compound  system  method  isotropic ¹⁷O hyperfine coupling a [MHz]  axial ¹⁷O hyperfine coupling b (A∥ = a + 2b) [MHz]  net spin on the atom (in its Voronoi cell) [electrons]
monoclinic HfO2  pair made of Sc substituting for Hf and Sn substituting for Hf (Sc_{Hf}–Sn_{Hf}), charge 0, spin 1/2, about C1 symmetry, nucleus: O with 3 Hf at 2.04 to 2.19 Å, 2.69 Å from the atom with the most spin  DD-PBE0 on HSE06 geometries  -11.1  -10.7  0.061